ZnRu7Si8 [Cmmm, orthorhombic] (intermediate pair) was studied in PBEsol, where its near-Fermi-level density of states (DOS, window half-width ≈ 0.4 eV) equals 0.254 states/eV per atom and its pair interaction energy E_int (negative values indicate attraction) equals -0.117 eV.
CoAgAl2 [P-3m1, trigonal] was studied in PBEsol, where its bulk modulus K equals 132 GPa.
A neutral interstitial O atom in SnGeSi12 [R3m, rhombohedral] (56-atom host supercell, chemical potentials taken from the elemental phases) was studied in HSE06 (remark: doubtful: it includes the strain energy of another functional's geometry), where its formation energy equals -2.61 eV.
Within vdW-DF2, a neutral vacant Al site in Hf4GaAlN2 [P-6m2, hexagonal] (32-atom simulation cell) is found to have a near-Fermi-level density of states (DOS, window half-width ≈ 0.4 eV) of 0.410 states/eV per atom.
Within r2SCAN, HfNbCN [P4mm] is found to have an a of 3.187 Å and a length of lattice vector c of 18.14 Å.
A substitutional Mo impurity at the Cr site in Ta3W4Cr [P4/mmm, tetragonal] (on 1 of 4 sublattice sites) was studied in rSCAN (remark: doubtful: it includes the strain energy of another functional's geometry), where its substitution energy equals -0.67 eV.
Within PBEsol, Ga substituting for Si (site 8 of 8) in Hf3W2Ti3Si8 [Pm] (1 in 16) is found to have a substitution energy of 0.19 eV.
A substitutional Ga impurity at the Mg site in antifluorite dimagnesium carbide (on 1 of 16 sublattice sites) was studied in r2SCAN, where its a equals 5.396 Å, its avg. dopant–NN distance (4 neighbors) equals 2.291 Å and its change in average atomic volume equals -1.015 %.
Within PET-OMat-S (machine-learned potential), Co substituting for Ru in Ta2RuNiSn2 [I-42d] (1 in 4) is found to have a substitution energy of -0.01 eV.
Within LDA, WPt3Ag2 [P4/mmm, tetragonal] is found to have a near-Fermi-level density of states (DOS, window half-width ≈ 0.4 eV) of 0.629 states/eV per atom.
Hg4Sr3ZnO8 [R-3m, rhombohedral] was studied in HSE06, where its ΔE_mix vs. R-3m HgZnO2 and R-3m HgSrO2 equals 58.28 meV/atom.
V2CrCo [P4/mmm, tetragonal] was studied in PBEsol, where its near-Fermi-level density of states (DOS, window half-width ≈ 0.2 eV) equals 0.985 states/eV per atom, its average electron speed at the Fermi level equals 2.320 10⁵ m/s, its spin polarisation in the vicinity of the Fermi level equals 30.32 %, its G_Hill equals 79.66 GPa, its E_VRH equals 214.6 GPa and its C11 equals 383.4 GPa.
Within HISS, CuBiHfS4 [Imma, orthorhombic] is found to have a calculated largest energy gap near the Fermi level of 1.561 eV and a calculated energy separation between the highest filled and lowest empty states of 1.561 eV.
Within r2SCAN, a neutral vacant Th site in ThIr2Ge2 [P4/nmm, tetragonal] (40-atom simulation cell) is found to have a near-Fermi-level density of states (DOS, window half-width ≈ 0.4 eV) of 0.443 states/eV per atom.
Within PBEsol, Hf2CoNiGe4 [Pm, monoclinic] is found to have a near-Fermi-level density of states (DOS, window half-width ≈ 0.4 eV) of 0.438 states/eV per atom.
Within BEEF-vdW, the (101) PtSn4 surface [P4/nbm, tetragonal] (thickness t = 8.5 Å) is found to have a near-Fermi-level density of states (DOS, window half-width ≈ 0.2 eV) of 0.366 states/eV per atom.
Within r2SCAN, a substitutional S impurity at the Br site in Li4CuNBr2 [Immm, orthorhombic] (on 1 of 10 sublattice sites) is found to have a substitution energy of 0.43 eV.
The (110) surface of Ta3WMo2 [P4/mmm] (4.5 Å film) was studied in r2SCAN, where its near-Fermi-level density of states (DOS, window half-width ≈ 0.2 eV) equals 1.139 states/eV per atom.
Within evGW@r2SCAN, a neutral Al-on-Sb antisite (site 2 of 3) in GaAl5As3Sb3 [Pm] (48-atom cell) (remark: doubtful) is found to have a calculated largest energy gap near the Fermi level of 0.680 eV and a calculated energy separation between the highest filled and lowest empty states of 0.680 eV.
Au3Bi5Sb [P31m, trigonal] was studied in PET-OMat-S (machine-learned potential), where its formation energy equals 0.01 eV/atom.
Within HSE06, the (11-20) Pd2AuTe6 surface [P-31m, trigonal] (thickness t = 14.2 Å) (remark: doubtful: it includes the strain energy of another functional's geometry) is found to have a surface formation energy of 0.12 J m⁻².
Within PBEsol, a substitutional Hf impurity at the Zr site in Zr2PdNi3In2 [P-4m2, tetragonal] (on 1 of 8 sublattice sites) is found to have a substitution energy of 0.05 eV.
TiPtTe4 [P-3m1] was studied in r2SCAN+D3(BJ), where its a equals 3.931 Å and its length of lattice vector c equals 11.88 Å.
Within r2SCAN, the (100) WTiO4 surface [P21212, orthorhombic] (thickness t = 7.0 Å) is found to have a WF of 5.25 eV.
Within PBEsol, the (001) FeNi2 surface [I41/amd, tetragonal] (thickness t = 10.5 Å) (remark: doubtful) is found to have a spin polarisation in the vicinity of the Fermi level of -72.09 %.
Within PET-OMat-S (machine-learned potential), ZrAuZn2 [F-43m, cubic] is found to have a bulk modulus K of 113 GPa.
Zr2NbCN2 [P-3m1, trigonal] was studied in PET-OMat-S (machine-learned potential), where its softest optical mode frequency at q = 0 (negative if unstable) equals 128.5 cm⁻¹.
Within PBEsol, Cd6Sn2S4Te3Se [Fmm2] is found to have an average volume per atom of 23.7 Å³ per atom.
Within HISS, a substitutional Sn impurity at the Ge site in CaLaPd4Ge2 [P-6m2, hexagonal] (on 1 of 8 sublattice sites) is found to have a near-Fermi-level density of states (DOS, window half-width ≈ 0.4 eV) of 0.442 states/eV per atom.
The (11-20) face of Ca2NCl (calcium nitride chloride) [P63/mmc, hexagonal] (thickness t = 5.4 Å) was studied in HISS, where its calculated energy gap equals 1.85 eV.
Within SevenNet-0 (machine-learned potential), the (010) face of BaSi (barium monosilicide) [Pnma, orthorhombic] (thickness t = 8.1 Å) is found to have a surface formation energy of 0.31 J m⁻².
Within r2SCAN, a neutral vacant N site (site 3 of 4) in Hf3Si3N8 [C2, monoclinic] (28-atom host supercell, chemical potentials taken from the elemental phases) (remark: doubtful) is found to have a formation energy of 3.69 eV.